An O atom (bonded to 3 In; 3.24 Å from the defect) at an O vacancy (charge +2; the missing O was bonded to 4 In; nearest metals In at 2.5 Å, In at 2.5 Å, In at 2.5 Å, In at 2.7 Å and In at 3.5 Å) in In2O3 in the amorphous phase was studied in LAK on r2SCAN geometries (remark: such values missed their lab check; a learned potential made the glass), where its quadrupole coupling C_Q of ¹⁷O equals 4.75 MHz. Within HSE06 on r2SCAN geometries, an O atom (neighbours Ga at 1.86 Å (which has 3 O), Zn at 2.00 Å (4 O), Zn at 2.05 Å (5 O), In at 2.13 Å (5 O); 3.58 Å from the defect) at an O vacancy holding one H (charge 0; as H on metal; the missing O was bonded to 1 In and 2 Ga; nearest metals Ga at 1.7 Å, Ga at 1.9 Å, In at 2.4 Å, Ga at 3.4 Å and Zn at 3.5 Å) in amorphous In-Ga-Zn oxide (In:Ga:Zn = 1:4:1) (remark: not checked against measurements; a learned potential made the glass; it may ionize in a larger cell; this form is never the stable one in HSE06) is found to have an isotropic ¹⁷O hyperfine coupling of -74.8 MHz, a principal ¹⁷O hyperfine value (smallest in size) of -65.3 MHz, a principal ¹⁷O hyperfine value (middle in size) of -66.0 MHz and a principal ¹⁷O hyperfine value (largest in size) of -93.0 MHz. Within r2SCAN+rVV10, a 0°-aligned CdCl2-on-SnSe2 heterobilayer shifting laterally from AbC AbC to AbC BcA registry (site order bottom to top, uppercase = anion, coherently strained layers) (remark: not checked against measurements) is found to have a sliding barrier (out of AbC AbC stacking) of 13.38 meV per unit cell, a sliding barrier per area (out of AbC AbC stacking) of 1.062 meV/Å², a sliding barrier (out of AbC BcA stacking) of 12.93 meV per unit cell and a peak interlayer shear stress (out of AbC AbC stacking) of 240 MPa. An O atom (bonded to 3 Hf at 2.11 to 2.25 Å and 1 Ta at 2.23 Å; 3.8 Å from the defect's centre; 2.2 Å into the monoclinic HfO2(001) from the electrode's outer plane) at an O vacancy (2.1 Å into the monoclinic HfO2(001) from the electrode's outer plane) in a stack of TaC(001)/monoclinic HfO2(001)/TaC(001) was studied in LAK ΔSCF on r2SCAN geometries (remark: atoms' shifts narrowly missed their lab check; one small model of the interface; the stack has a lower, rebuilt form; atoms move off their sites), where its core-level O 1s binding-energy shift (relative to the same atom without the defect) equals 0.60 eV. Within one-shot HSE06 on r2SCAN+rVV10 orbitals and geometries, a freestanding ZrO2 membrane with (001) faces and 6 cation layers, derived from the antipolar orthorhombic Pbca polymorph (a × b × c = 10.1 × 5.3 × 5.1 Å for indexing, unterminated, 1 La_Zr and 1 H_i in a 53 Å² surface cell, dopants in the sub-surface cation layer) (remark: not checked against measurements; the k-mesh can miss a band edge) is found to have an ionisation energy (face near the dopants) of 7.82 eV, an ionisation energy (far face) of 7.76 eV, an electron affinity (face near the dopants) of 2.73 eV, an electron affinity (far face) of 2.67 eV and a calculated band gap (counting any surface states) of 5.09 eV. Within HISS, the Cr(Ti) defect in rutile (TiO2) (total spin moment of 0 μB in the +2 charge state and 1 μB in the +1 charge state) (remark: a lower electronic state was found; depends on the cell's size; such barriers missed their lab check, and real ones can be far lower) is found to have a Marcus capture barrier (electron capture at charge +2) of 1.12 eV. Within DD-PBE0 on HSE06 geometries, P on In's site next to P on In's site in zinc-blende InP in F-43m (charge -1, spin 1/2, about C1 symmetry, nucleus: In with 4 P at 2.56 to 2.57 Å, 4.45 Å from the atom with the most spin) (remark: this charge is never the stable one) is found to have a net spin on the atom (in its Voronoi cell) of 0.031 electrons. Within LAK on r2SCAN geometries, an O atom (bonded to 3 In and 1 Zn; to 4 In without the defect; 2.65 Å from the defect) at an O vacancy holding one H (charge -1; as H on metal; the missing O was bonded to 2 In and 2 Zn; nearest metals Zn at 1.7 Å, Zn at 2.0 Å, In at 2.3 Å, In at 2.4 Å and Ga at 3.5 Å) in amorphous phase of In-Ga-Zn-O with 5:1:3 cation stoichiometry (remark: such values missed their lab check; a learned potential made the glass; it may ionize in a larger cell; metals trap two of the electrons, and in HSE06 such forms are almost never as stable as charge +1) is found to have a quadrupole coupling C_Q of ¹⁷O of -3.00 MHz. Ar at a vacancy trap site in Ti in P6_3/mmc (argon with 12 Ti in its first coordination shell) was studied in r2SCAN meta-GGA (remark: rough, from a coarse k-mesh), where its relaxation volume equals 9.8 Å³. Within optB88-vdW//rev-vdW-DF2, the elementary step SiH3Cl* → SiH3* + Cl* on the Si termination of NbSi2(10-12) at 5.2 nm⁻² I precoverage (supercell area of 1.53 nm²) (remark: the same calculation in rev-vdW-DF2 missed its lab check on clean surfaces' barriers; the saddle has no imaginary mode on a rigid slab; the surface itself rearranges; the layer rearranges into a higher form than its reference, and a lower one may exist) is found to have an activation barrier from the adsorbed reactant of 0.50 eV and an energy of the transition state relative to the gas-phase reactant of -0.06 eV. Within LAK on r2SCAN geometries, an O atom (bonded to 2 In and 1 Ga; 3.60 Å from the defect) at an O vacancy (charge +2; the missing O was bonded to 3 Ga; nearest metals Ga at 2.2 Å, Ga at 2.5 Å, Ga at 2.6 Å, Ga at 2.8 Å and Ga at 3.1 Å) in amorphous In-Ga-O with In:Ga = 2:1 (remark: such values missed their lab check; a learned potential made the glass; the structure isn't a minimum in HSE06) is found to have a quadrupole coupling C_Q of ¹⁷O of 4.55 MHz. Within r2SCAN ΔSCF on r2SCAN+rVV10 geometries, a C atom (in C9H17N2Zr; bonded to 3 H and N; one of 3 alike) of the adsorbed product of the step O-H* + ZrCp(NMe2)3 → O-Zr(C5H5)(NMe2)2* + HNMe2 on hydroxylated monoclinic HfO2(001), with 7.6 bridging OH per nm² (coverage 0.95 per nm²) (remark: its lab check passed, but had no case like this; the product may have lower forms) is found to have a core-level C 1s binding energy (from the vacuum level of the adsorbate-free surface, calibrated to one measured line) of 290.19 eV. the attack of H3PO4(aq) that breaks the Si–N bond of Si(OH)3-NH2 (a cluster representing silicon nitride) (extra explicit waters: 6, etchant: 1 M, mechanism: associative) was studied in r2SCAN-D4/SMD//B3LYP-D4 (remark: this method missed its lab check), where its Gibbs energy of the reactant complex relative to the separated reactants (25 °C) equals -13.8 kJ/mol, its Gibbs energy of the intermediate relative to the separated reactants (adduct, 25 °C) equals -33.5 kJ/mol, its Gibbs energy of the second transition state relative to the separated reactants (Si-N breaks, 25 °C) equals -4.3 kJ/mol and its Gibbs energy of the product complex relative to the separated reactants (25 °C) equals -72.6 kJ/mol. Within PBE0-D3(BJ)/SMD//B3LYP-D4, the wet step in which water, helped by H3PO4, hydrolyses the Si-O bond of Si(CH2Cl)(CH3)2-OSiH3 (silylated oxide or low-k film cluster model) in aqueous solution (microsolvated by 3 additional H2O, c(etchant) = 1 mol/L, direct path without an adduct) (remark: this method missed its lab check) is found to have a Gibbs energy of the reactant complex relative to the separated reactants (25 °C) of 18.1 kJ/mol, a Gibbs energy of the transition state relative to the separated reactants (Si-O forms, Si-O breaks and 4 H transfers, 25 °C) of 104.9 kJ/mol and a Gibbs energy of the product complex relative to the separated reactants (25 °C) of 28.1 kJ/mol. Within harmonic transition-state theory on optB88-vdW//rev-vdW-DF2, the reaction Al(C2H5)2(Cp)* → Al(C2H5)2* + (Cp)* on Al-terminated D023-ZrAl3(110) (remark: the same calculation in rev-vdW-DF2 missed its lab check on barriers; a reactant or product has no intact minimum) is found to have a log10 of the forward rate constant in s⁻¹ (200 °C) of 9.1, a log10 of the forward rate constant in s⁻¹ (300 °C) of 9.9, a log10 of the forward rate constant in s⁻¹ (400 °C) of 10.4 and a log10 of the reaction probability per collision from the gas (300 °C) of 0.0. hydrogen interstitial (H_i) in amorphous In-Si oxide with In:Si = 5:1 (averaged over sites, Fermi level at E_C, chemical potential from ½H2) was studied in HSE06 (relaxed in HSE06) (remark: a learned potential made the glass; not checked against measurements; some of its traps are shallow in r2SCAN, and may ionise in a larger cell), where its formation energy (charge -1) equals 0.40 eV. A Zn atom (bonded to 4 O; 3.85 Å from the defect) at interstitial H (charge +1; as a hydroxyl; nearest metals Ga at 2.4 Å, Zn at 2.5 Å, Ga at 3.0 Å, Ga at 3.1 Å and Ga at 3.2 Å) in amorphous Ga-Zn-O with Ga:Zn = 5:1 was studied in HSE06 on r2SCAN geometries (remark: such values missed their lab check; a learned potential made the glass), where its quadrupole coupling C_Q of ⁶⁷Zn equals -22.2 MHz. Within r2SCAN+rVV10, the etch reaction CdF2(s) + 2 H(Me2amd)(g) → Cd(Me2amd)2(g) + 2 HF(g) (Me2amd = N,N'-dimethylacetamidinate) of CdF2(s) in Fm-3m is found to have an overall reaction energy per atom removed of 3.17 eV. Within r2SCAN ΔSCF, a Cl(O)-Zn(Al) pair in corundum (Al2O3) (charge 0, atom: Al with 5 O at 1.78 to 2.01 Å and 1 Cl at 2.13 Å, 2.1 Å from the defect) (remark: such values missed their lab check, which had only other elements) is found to have a core-level Al 2p binding-energy shift (relative to the perfect crystal) of 0.03 eV, an initial-state part of the Al 2p shift (relative to the perfect crystal) of 0.15 eV and a final-state (screening) part of the Al 2p shift (relative to the perfect crystal) of -0.12 eV. Within RPBE, Y at the Cu(111)/β-Si3N4(0001) coincidence interface (area per solute 0.50 nm², supercell with 9:1 surface cells, rotation angle 0°, in-plane strains in Si3N4 of -0.3% and -0.3%) (remark: the same calculation in r2SCAN missed its lab check; an idealized interface, with no sites tried inside the Si3N4; the conductor would break within itself first; the fracture surfaces are metastable) is found to have a Rice-Wang change in the work of separation per solute atom (negative if embrittling) (solute on the Cu fracture surface) of 0.33 eV. Within r2SCAN on r2SCAN+rVV10 geometries, a Cl atom (in BCl2; bonded to B; one of 2 alike) of reacted BCl3 (split into BCl2 (on Si) and Cl (on Si)) on Si(111)-2×2 with adatoms plus rest atoms, clean (adsorbed at an areal density of 0.65/nm²) (remark: the real surface's full reconstruction is left out; other products may be lower) is found to have a Bader charge of Cl (ground state) of -0.71 e. Within r2SCAN on HSE06 geometries, a Mg(Si)-Na(i) pair in low quartz (SiO2) (charge 0, spin 1/2, about C1 symmetry, nucleus: Na with 6 O at 2.19 to 2.46 Å, part of the defect, 2.46 Å from the atom with the most spin) is found to have a quadrupole coupling eQVzz/h of ²³Na of -5.54 MHz and a net spin on the atom (in its Voronoi cell) of -0.003 electrons. the reaction Mo((CH3)3CN)2Cl2* → Mo((CH3)3CN)2Cl* + Cl* on Mo(110) precovered with 6.8 Cl per nm² (supercell area of 1.75 nm²) was studied in harmonic transition-state theory on rev-vdW-DF2 (remark: this method missed its lab check on clean surfaces' barriers; a ligand has nearly left the adsorbed molecule; an earlier saddle may be higher; may be too fast, as any rise to the separated fragments isn't counted), where its log10 of the forward rate constant in s⁻¹ (200 °C) equals 9.5, its log10 of the forward rate constant in s⁻¹ (300 °C) equals 10.1 and its log10 of the forward rate constant in s⁻¹ (400 °C) equals 10.5. Within r2SCAN on HSE06 geometries, a Cl(O)-Fe(Ga) pair in beta-Ga2O3 in C2/m (spin-5/2 center with net charge +1 and roughly C1 symmetry, on the oxygen site surrounded by 3 Ga at 1.91 Å on average and the gallium site surrounded by 6 O at 2.00 Å on average) is found to have a net spin on all the Cl atoms of 0.07 electrons, a net spin on all the Fe atoms of 4.16 electrons, a net spin on all the Ga atoms of 0.04 electrons and a net spin on all the O atoms of 0.73 electrons.